| formula | space group | case | method | remark | result |
|---|---|---|---|---|---|
| tetragonal TiAlN2 | I41/amd | Na_i migration, chemically ordered alloy | PBEsol on r²SCAN geometries | not checked against measurements; a lower, disordered structure isn't counted | energy barrier for migration parallel to [001] 1.12 eV; barrier to long-range 3D migration 1.32 eV; highest saddle-point energy along the Na diffusion path relative to bulk Na 10.53 eV; relative energy of the true interstitial configuration, referenced to the most stable configuration with the atom on a host site 0.94 eV; interstitial migration energy Em along a path that never takes a substitutional site 0.18 eV |
| hexagonal zirconium diboride | P6/mmm | Al_i migration | PBEsol on r²SCAN geometries | not checked against measurements; a lower path may be missing | barrier to long-range 3D migration 3.87 eV; interstitial migration energy Em along a path that never takes a substitutional site 0.34 eV |
| sinoite (disilicon dinitride oxide) | - | B_i migration, path: the lowest for long-range travel within one plane, charge -1 | HSE06 hybrid DFT | not checked against measurements | migration energy 3.42 eV; migration volume ΔVm = ∂Em/∂P -2.7 Å^3; dE_m/dε for in-plane biaxial strain, (001) plane (ε > 0 in tension) 138 meV/%; strain coefficient of the migration energy under uniaxial tension along [100] 39 meV/% |
| trigonal Pt2Al3 | P-3m1 | platinum-on-aluminum-site plus aluminum monovacancy pair | r2SCAN meta-GGA | this method missed its lab check on diffusion in compounds; its lowest form is 2 × Al vacancy plus Pt interstitial; a lower path may exist | c-axis migration barrier 1.46 eV; Ea of diffusion along [001], formation energy included, stoichiometric material at 300 °C 5.55 eV; transition-state energy for migration along the c axis, referenced to the unreconstructed defect 1.14 eV |
| 4H-silicon carbide | P63mc | Co_i migration, path: the lowest for long-range travel within one plane, charge 0 | r2SCAN meta-GGA | not checked against measurements | migration energy 1.86 eV; migration volume ΔVm = ∂Em/∂P 6.0 Å^3 |
| V_Al on Al-terminated P21/m AuAl(001) | - | ideally truncated crystal, lowest-energy surface termination, cell angle beta of 92 degrees | r2SCAN meta-GGA | this method missed its lab check on pure metals' adatoms; its lowest form is 2 × Al vacancy plus Al on Au's site plus Au on Al's site plus Al adatom; a lower form of the defect may exist; may depend on the cell's size; this ideal face wouldn't be stable in equilibrium | Em∥, migration barrier in the [010] direction 0.86 eV; migration energy barrier Em along [010] with respect to the path's lowest metastable configuration 0.25 eV |
| Si adatom on CrB-structured CaSi(010) with Ca termination | - | most stable termination, unreconstructed | RPBE | the same calculation in r2SCAN missed its lab check on pure metals' adatoms | Em∥, migration barrier in the [001] direction 1.16 eV; diffusion activation energy parallel to [001], including the defect formation energy, for the stoichiometric crystal at 300 °C 1.58 eV; migration energy perpendicular to [001] 1.36 eV; total activation energy of diffusion (E_form + E_mig), direction perpendicular to [001], stoichiometric crystal at 300 °C 1.79 eV |
| diffusion of the interstitial N along the Σ3 (112)[1-10] symmetric tilt grain boundary in CsCl-type IrAl | - | - | RPBE | not checked against measurements | barrier height for diffusive migration along [1-10] 1.19 eV; barrier height for diffusive migration along [11-1] 1.70 eV; lowest-direction migration energy relative to bulk 0.75 eV; migration barrier in the easiest direction minus the bulk's, plus the segregation energy -1.08 eV |